{"compound": "In₂TeSe", "space_group": "P6̄m2, no. 187", "system": "hole-type charge carriers", "method": "HSE06 with spin–orbit coupling", "thermopower at 900 K for a doping level of 1e+21 cm⁻³ [uV/K]": 49}
{"compound": "Sr₃SbBO₃", "space_group": "P6₃/mmc, no. 194", "system": "conduction electrons", "method": "HSE06 with spin–orbit coupling", "thermopower at 900 K for a doping level of 1e+18 cm⁻³ [uV/K]": -728, "thermopower at 900 K for a doping level of 1e+19 cm⁻³ [uV/K]": -529, "thermopower at 900 K for a doping level of 1e+20 cm⁻³ [uV/K]": -333, "thermopower at 900 K for a doping level of 1e+21 cm⁻³ [uV/K]": -152}
{"compound": "FePS", "space_group": "P2₁/c, no. 14", "system": "conduction electrons", "method": "HSE06 with spin–orbit coupling", "thermopower at 900 K for a doping level of 1e+18 cm⁻³ [uV/K]": -645, "thermopower at 900 K for a doping level of 1e+19 cm⁻³ [uV/K]": -561, "thermopower at 900 K for a doping level of 1e+20 cm⁻³ [uV/K]": -365, "thermopower at 900 K for a doping level of 1e+21 cm⁻³ [uV/K]": -183}
{"compound": "CuP₁₀", "space_group": "P1̄, no. 2", "system": "conduction electrons", "method": "HSE06 with spin–orbit coupling", "thermopower at 900 K for a doping level of 1e+21 cm⁻³ [uV/K]": -101}
{"compound": "silicon carbide (SiC)", "space_group": "P3m1, no. 156", "system": "hole-type charge carriers", "method": "HSE06 with spin–orbit coupling", "thermopower at 900 K for a doping level of 1e+20 cm⁻³ [uV/K]": 343}
{"compound": "MgHfF₆", "space_group": "Fm3̄m, no. 225", "system": "conduction electrons", "method": "HSE06 with spin–orbit coupling", "thermopower at 900 K for a doping level of 1e+18 cm⁻³ [uV/K]": -708, "thermopower at 900 K for a doping level of 1e+19 cm⁻³ [uV/K]": -510, "thermopower at 900 K for a doping level of 1e+20 cm⁻³ [uV/K]": -321, "thermopower at 900 K for a doping level of 1e+21 cm⁻³ [uV/K]": -179}
{"compound": "LuCuS₂", "space_group": "P3m1, no. 156", "system": "hole-type charge carriers", "method": "HSE06 with spin–orbit coupling", "thermopower at 900 K for a doping level of 1e+18 cm⁻³ [uV/K]": 720, "thermopower at 900 K for a doping level of 1e+19 cm⁻³ [uV/K]": 522, "thermopower at 900 K for a doping level of 1e+20 cm⁻³ [uV/K]": 326, "thermopower at 900 K for a doping level of 1e+21 cm⁻³ [uV/K]": 145}
{"compound": "Zr₂InC MAX phase", "space_group": "P6₃/mmc, no. 194", "system": "conduction electrons", "method": "HSE06 with spin–orbit coupling", "thermopower at 900 K for a doping level of 1e+21 cm⁻³ [uV/K]": 6}
{"compound": "BaMg₄Ge₃", "space_group": "P4/mmm, no. 123", "system": "conduction electrons", "method": "r2SCAN with spin–orbit coupling", "remark": "The undoped crystal's own electrons and holes change the coefficient by 10 μV/K or more up to 10²⁰ per cm³ at 300 K, up to 10²⁰ at 600 K and up to 10²⁰ at 900 K, and the second set's often at heavier doping and lower temperature too. Those values, of which some even have their sign reversed, hang on the overlap, and on giving electrons and holes the same relaxation time. r2SCAN can close a real gap. HSE06 gives these bands no gap", "thermopower at 900 K for a doping level of 1e+20 cm⁻³ [uV/K]": 8}
{"compound": "Ta3Ru5B2", "space_group": "P4/mbm", "system": "holes", "method": "r2SCAN with spin–orbit coupling", "remark": "The undoped crystal's own electrons and holes change the coefficient by 10 μV/K or more up to 10²¹ per cm³ at 300 K, up to 10²¹ at 600 K and up to 10²¹ at 900 K, and the second set's often at heavier doping and lower temperature too. Those values, of which some even have their sign reversed, hang on the overlap, and on giving electrons and holes the same relaxation time. r2SCAN can close a real gap. HSE06 gives these bands no gap", "thermopower at 900 K for a doping level of 1e+18 cm⁻³ [uV/K]": -8, "thermopower at 900 K for a doping level of 1e+19 cm⁻³ [uV/K]": -8}
{"compound": "Cs₃CdBr₅", "space_group": "I4/mcm, no. 140", "system": "conduction electrons", "method": "HSE06 with spin–orbit coupling", "thermopower at 900 K for a doping level of 1e+21 cm⁻³ [uV/K]": -22}
{"compound": "cesium octahydrotriborate (CsB₃H₈)", "space_group": "Cmcm, no. 63", "system": "hole-type charge carriers", "method": "HSE06 with spin–orbit coupling", "thermopower at 900 K for a doping level of 1e+18 cm⁻³ [uV/K]": 844, "thermopower at 900 K for a doping level of 1e+19 cm⁻³ [uV/K]": 646, "thermopower at 900 K for a doping level of 1e+20 cm⁻³ [uV/K]": 447, "thermopower at 900 K for a doping level of 1e+21 cm⁻³ [uV/K]": 247}